Computed values

Formula  Space group  System  Method  Remark  Result
BaCaCu2Si2  P-3m1, #164  -  MACE-MPA-0 (machine-learned potential)  -  lowest zone-center optical phonon frequency (negative if imaginary) 78.60 cm⁻¹
L12 TiAl3  -  sheared by +1.5% between the [110] and [001] axes  PET-MAD-S 1.6 (machine-learned potential)  -  lowest zone-center optical phonon frequency (negative if imaginary) 279.0 cm⁻¹
CrMo4  R-3m, #166  -  HSE06  -  lowest zone-center optical phonon frequency (negative if imaginary) 219.2 cm⁻¹
rhombohedral Sb  R-3m  +3% biaxial strain in the (10-10) plane  HSE06  -  lowest zone-center optical phonon frequency (negative if imaginary) 122.3 cm⁻¹
Al2Tl2SSe3  P3m1  -1% biaxial strain in the (0001) plane  r²SCAN  -  lowest zone-center optical phonon frequency (negative if imaginary) 30.89 cm⁻¹
Ti2TaAl9  Fmmm  -  PET-OMat-S (machine-learned potential)  -  lowest zone-center optical phonon frequency (negative if imaginary) 103.6 cm⁻¹
NaAg2ScCl6  R-3, #148  -  PBEsol  -  lowest zone-center optical phonon frequency (negative if imaginary) 36.26 cm⁻¹; orientationally averaged electronic relative permittivity εr,∞ 3.895; long-wavelength index of refraction (isotropic average) 1.974; birefringence Δn (ne − no) 0.029
PbSi3C3Sn  Pm, #6  -  PBEsol  -  lowest zone-center optical phonon frequency (negative if imaginary) 67.39 cm⁻¹
TiVI6  P-31m  -  rVV10  not the ground state  lowest zone-center optical phonon frequency (negative if imaginary) 42.58 cm⁻¹
ordered MgSe0.5Te0.5  R-3m, #166  -  r²SCAN  -  lowest zone-center optical phonon frequency (negative if imaginary) 78.07 cm⁻¹
Ti3SeS5  R3, #146  same cell size and shape as Zr3SeS5  r²SCAN+D3(BJ)  -  lowest zone-center optical phonon frequency (negative if imaginary) -58.39 cm⁻¹
HfPdAgAl  F-43m  -  LDA  -  lowest zone-center optical phonon frequency (negative if imaginary) 101.4 cm⁻¹